Simulation summary

Crystal  Space group  System  Functional  Remark  ΔE_B(Cl 2p) relative to Cl_Te (q = +1) [eV]
zinc-blende CdTe  F-43m, #216  pair made of a chlorine dopant on a tellurium site and an indium dopant on a cadmium site, charge 0, atom: Cl with 3 Cd at 2.75 to 2.76 Å and 1 In at 3.31 Å, part of the defect  HSE06 ΔSCF on r²SCAN geometries  such values missed their lab check, which had only other elements  -0.56